| crystal | symmetry | functional | result |
|---|---|---|---|
| LaRhAl4Si2 | P4/mmm | r²SCAN | formation energy -0.7 eV/atom |
| PrMnCo4 | F-43m | r²SCAN | density 8.14 g/cm³; states at Fermi level 1.18 per eV per atom |
| Ca2La4Bi3 | I4/mmm | r²SCAN | largest atomic moment 0.30 μB; magnetisation 0.00 T; size of the spin polarisation at Fermi level 0.0 % |
| K2CoPdF6 | Fm-3m | r²SCAN+U | volume 14 Å³/atom |